Computed values

SrHfPtAu2 (Cmcm)
functional: r²SCAN
volume: 22.2 Å³ per atom

Ti2TcO6 (P21/c)
functional: r²SCAN
volume: 10.5 Å³ per atom

monoclinic Cd₂Ga₃P₃Se₂ (P2₁)
functional: r2SCAN+rVV10
volume: 23.1 Å³ per atom

trigonal CoAlCrBSe₆ (P3)
functional: r2SCAN+rVV10
volume: 20.2 Å³ per atom

orthorhombic Ba₂TiF₆ (Pbca)
functional: r2SCAN+U
volume: 16.3 Å³ per atom

monoclinic CaHg₂O₃ (C2/c)
functional: r²SCAN
volume: 16.2 Å³ per atom

Sc2SeS2 (C2/c)
functional: r2SCAN+rVV10
volume: 22.0 Å³ per atom

tetragonal Ba₄Sr₂Sn₃Tc₃O₁₈ (P4/mmm)
functional: HSE06
volume: 13.3 Å³ per atom

orthorhombic Sr₂NiGa₅Si (Ama2)
functional: r²SCAN
volume: 20.7 Å³ per atom

BaMoS3 (Pnma)
functional: r²SCAN
volume: 22.5 Å³ per atom

VWNi2 (Cmmm)
functional: r²SCAN
volume: 12.4 Å³ per atom

orthorhombic Ga₂NbO₅ (Pca2₁)
functional: r²SCAN
volume: 11.7 Å³ per atom

ZrSe2S (P21/m)
functional: r2SCAN+rVV10
volume: 23.0 Å³ per atom

rhombohedral Ti₃Cu₃Sb₄ (R3m)
functional: r2SCAN+rVV10
volume: 19.5 Å³ per atom

monoclinic NaCaGd₂Y₃O₅Br₂Cl₄ (Cm)
functional: r²SCAN
volume: 22.1 Å³ per atom

rhombohedral Sc₃ZrCo₃Pd₄Sn₄ (R3m)
functional: r²SCAN
volume: 17.6 Å³ per atom